formula; case; theory; remark; result
adsorbed H2 on the Mo–Si-terminated t-MoSi2(110) surface (t = tetragonal); -; RPBE//rev-vdW-DF2; the same calculation in rev-vdW-DF2 missed its lab check; adsorption energy (negative if bound) -0.38 eV
Al(Me-amd)Cl2 adsorbed on Al/Ni-terminated NiAl(110); Me-amd: N,N'-dimethylacetamidinate; RPBE//rev-vdW-DF2; the same calculation in rev-vdW-DF2 missed its lab check; "adsorption energy (negative if bound) 0.12 eV; formation energy (against Al(s), CH4(g), NH3(g), HCl(g) and H2(g)) 2.12 eV"
Mo(C6H6)2/α-MoO3(010) adsorption system, bare surface; 0.77 intact molecules per nm²; HSE06-D3//r2SCAN+rVV10; "not checked against measurements; the program warned about an electronic state; the gap nearly closes, so it's sensitive to the cell and method; at best metastable, as a reacted form is lower in r2SCAN+rVV10"; adsorption energy (negative if bound) -2.01 eV
CO2 adsorbed on a bare TiN(100) slab; 0.86 intact molecules per nm²; vdW-DF2; the same calculation in r2SCAN+rVV10 missed its lab check; adsorption energy (negative if bound) -0.57 eV